Simulation summary

TaW8Mo3 (C2/m), neutral W on the Mo site (next to 1 Mo and 7 W), vs. pure elements, 36 atoms/cell
functional: GAM
remark: doubtful: it includes the strain energy of another functional's geometry
formation energy E_f: -0.04 eV

CoPtNiSi6 (P3m1), neutral Pt vacancy, 36-atom cell
functional: LAK
average DOS within approximately ±0.4 eV of the Fermi level: 0.206 states/eV per atom

Zn4SeTeS2 (Cm)
functional: DFT-PBEsol
remark: doubtful
⟨ε∞⟩: 7.177
zero-frequency electronic refractive index (directional average): 2.679

Ba3ZnN2O (P4/mmm)
functional: hybrid DFT (HSE06)
calculated max. energy gap near EF: 1.289 eV
calculated occupied-unoccupied gap: 1.289 eV

Sc2PtPd, (110)-cut slab, approximately 9 Å thick, with Ni on the outermost Pd sites
functional: DFT-PBEsol
mean nearest-neighbour (NN) spacing: 2.657 angstrom
thickness excluding van der Waals radii: 6.897 angstrom
substituent–host nearest-neighbor distance in the film: 2.523 angstrom

Sn3CdS4 (Pm-3m)
functional: DFT (LDA)
average DOS within approximately ±0.4 eV of the Fermi level: 0.164 states/eV per atom

CaY2Te3 (Immm)
functional: PET-MAD-S 1.6 (machine-learned potential)
minimum optical phonon frequency ω_min at the Γ point (imaginary modes negative): 12.98 1/cm

TiVGe (P4/nmm)
functional: r²SCAN+SOC
average DOS within approximately ±0.2 eV of the Fermi level: 0.542 states/eV per atom